Calculated properties

1. bilayer with PtTeSe on top of HfSe2: r2SCAN+rVV10 with HSE06 band edges (remark: this method failed a lab check: barrier for holes) valence-band edge of HfSe2 above that of PtTeSe -0.222 eV
2. hexagonal Hf(10-11)/cubic BaSnO3(110): r2SCAN+rVV10 closest atomic contact across the interface 1.97 Å, interfacial dipole energy -0.00110 eV
3. trigonal Mg3Sb2(0001)/trigonal MgBe2N2(0001) heterojunction: r2SCAN+rVV10 with HSE06 band edges valence-band edge of Mg3Sb2 above that of MgBe2N2 2.03 eV, conduction-band edge of Mg3Sb2 above that of MgBe2N2 -2.88 eV
4. rhombohedral AlF3(10-11)/rhombohedral ZnSnF6(01-12): r2SCAN+rVV10 ideal work of separation 0.932 J m-2, closest atomic contact across the interface 1.73 Å, interfacial dipole energy 1.47 eV
5. K2Rb2Ge8Si (I4mm, no. 107): r2SCANh net spin moment 0.00 μB/atom
6. Fm-3m NaCl(110) on I4/mmm Dy2O2Te(103): r2SCAN+rVV10 ideal work of separation 0.666 J m-2, closest atomic contact across the interface 2.28 Å, interfacial dipole energy -1.30 eV
7. hexagonal Ti5Si3(10-10)/HfO2(110) [Pca21]: r2SCAN+rVV10 (remark: this method failed a lab check: work of separation) ideal work of separation 2.95 J m-2
8. cubic Mo(100)/cubic PdAs2(100): r2SCAN+rVV10 ideal work of separation 3.74 J m-2, closest atomic contact across the interface 2.50 Å, CPD -0.969 eV
9. cubic CuCl(110)/cubic BeSe(110): r2SCAN+rVV10 ideal work of separation 0.890 J m-2, closest atomic contact across the interface 2.09 Å, interfacial dipole energy -0.611 eV
10. Fm-3m Xe(110) on I-42d AgGaTe2(110): r2SCAN+rVV10 with HSE06 band edges valence-band edge of Xe above that of AgGaTe2 -2.98 eV, conduction-band edge of Xe above that of AgGaTe2 2.93 eV
11. cubic SrF2(111)/tetragonal Ba2ZrS4(001) heterojunction: r2SCAN+rVV10 with HSE06 band edges valence-band edge of SrF2 above that of Ba2ZrS4 -4.46 eV, conduction-band edge of SrF2 above that of Ba2ZrS4 3.25 eV
12. Pnma MgB4(101) on F-43m SiC(110): r2SCAN+rVV10 with HSE06 band edges valence-band edge of MgB4 above that of SiC 1.94 eV, conduction-band edge of MgB4 above that of SiC 0.395 eV
13. tetragonal CaWO4(001)/cubic Si(100): r2SCAN+rVV10 ideal work of separation 0.995 J m-2, closest atomic contact across the interface 1.77 Å, interfacial dipole energy -1.64 eV
14. amorphous ZrO2/Pt3Be interface: r2SCAN (remark: a learned potential made the glass; this method failed a lab check: effective work function on HfO₂) WF_eff 4.96 eV
15. trigonal La2O2S(01-11)/orthorhombic YCuS2(100): r2SCAN+rVV10 ideal work of separation 0.832 J m-2, closest atomic contact across the interface 2.16 Å, interfacial dipole energy -1.82 eV
16. tetragonal RuO2(110)/orthorhombic CuTe(001), coincidence cell 2: r2SCAN+rVV10 ideal work of separation 0.468 J m-2, closest atomic contact across the interface 2.49 Å, CPD 0.793 eV
17. CrB-type AlHf: r2SCAN bulk modulus B_0 124 GPa
18. P-3m1 Co2AlSi2(11-20) on Fm-3m MgO(100), fit 2: r2SCAN+rVV10 (remark: this method failed a lab check: work of separation) ideal work of separation 0.686 J m-2
19. hexagonal Co(0001) deposited on rhombohedral CdCl2(0001): r2SCAN+rVV10 with HSE06 band edges (remark: this method failed a lab check: a barrier's change between two metals on one substrate) n-SBH 0.244 eV, p-SBH 4.62 eV
20. P21/c La2Si2O7(001) on R-3 CrCl3(0001): r2SCAN+rVV10 ideal work of separation 0.246 J m-2, closest atomic contact across the interface 3.03 Å, interfacial dipole energy 0.231 eV
21. hexagonal ZnO(0001)B/hexagonal MoS2(0001), coincidence cell 2: r2SCAN+rVV10 ideal work of separation 0.667 J m-2, closest atomic contact across the interface 2.26 Å, interfacial dipole energy 0.299 eV
22. Sn2CdTi2Hf7 (P4/mmm, no. 123): r2SCAN density ρ 11.37 g/cm3, cohesive energy 5.31 eV per atom, electronic DOS g(E_F) 0.724 per eV per atom
23. cubic MgS(100)/monoclinic La2Si2O7(011) heterojunction: r2SCAN+rVV10 with HSE06 band edges valence-band edge of MgS above that of La2Si2O7 2.32 eV, conduction-band edge of MgS above that of La2Si2O7 -0.789 eV
24. cubic MgO(100)/tetragonal InGaSb2(001) [zincblende (100)] heterojunction: r2SCAN+rVV10 with HSE06 band edges valence-band edge of MgO above that of InGaSb2 -3.10 eV, conduction-band edge of MgO above that of InGaSb2 3.48 eV
25. film of amorphous AlBO3 on GaN: r2SCAN with hybrid band edges (remark: a learned potential made the glass; this method failed a lab check: barrier for electrons) conduction band discontinuity (barrier for electrons) 3.59 eV
26. cubic TiN(100) deposited on cubic Li3Sb(100): r2SCAN+rVV10 with HSE06 band edges (remark: this method failed a lab check: a barrier's change between two metals on one substrate) n-SBH 0.840 eV, p-SBH 0.189 eV
27. orthorhombic Na3AgO2(001)/cubic PbTiO3(100) heterojunction: r2SCAN+rVV10 with HSE06 band edges valence-band edge of Na3AgO2 above that of PbTiO3 -0.377 eV, conduction-band edge of Na3AgO2 above that of PbTiO3 -0.789 eV
28. Fm-3m Co2FeAl(111) on R-3m RbTmO2(0001): r2SCAN+rVV10 (remark: this method failed a lab check: work of separation) ideal work of separation 0.385 J m-2
29. Pnma NdRhO3(100) on I-42d CuGaSe2(110): r2SCAN+rVV10 with HSE06 band edges (remark: 4f levels left out) valence-band edge of NdRhO3 above that of CuGaSe2 -0.502 eV, conduction-band edge of NdRhO3 above that of CuGaSe2 0.397 eV
30. Al3PtHo2 (R-3m, no. 166): r2SCAN volume 18.9 Å3/atom
31. tetragonal LiOH(001)/rhombohedral BaSiF6(10-10) heterojunction: r2SCAN+rVV10 with HSE06 band edges valence-band edge of LiOH above that of BaSiF6 3.13 eV, conduction-band edge of LiOH above that of BaSiF6 -1.00 eV
32. film of Co(0001) on rock salt-type TiN(110): r2SCAN+rVV10 ideal work of separation 3.31 J m-2, work of adhesion W_ad (at most 2γ_metal) 3.31 J m-2, contact angle 72.5 °, film–substrate separation 1.93 Å